Computed values

At the HSE06 level, ScYO4 (space group Cm) shows a strong-absorption onset (α = 10 μm⁻¹) of 6.006 eV, a reflectance (589 nm) of 10.74 %, a refractive index at 589 nm of 1.975, an optical extinction coefficient at a wavelength of 589 nm of 0.000, a refractive index at 193 nm of 2.632 and an optical extinction coefficient at a wavelength of 193 nm of 0.320. According to r2SCAN, the V_Ga (q = 0) defect (next to 1 Ga, 1 Ir and 7 Sc) in Ga3IrSc3 (space group C2/m) (42 atoms/cell) has a mean outward relaxation of the nearest neighbours around the defect of -0.342 Å and a maximum host-atom displacement Δr_max of 2.431 Å. At the HSE06 level, the (11-20) surface of Mg3La2Zn3 (space group R3m) (5.0 Å film) shows a vacuum work function of 3.3 eV. According to BLYP, Cd2MgSSe2 (space group Immm) (remark: doubtful: the gap is so narrow that the bands may be inverted) has an average electron effective mass of 0.21 m_0.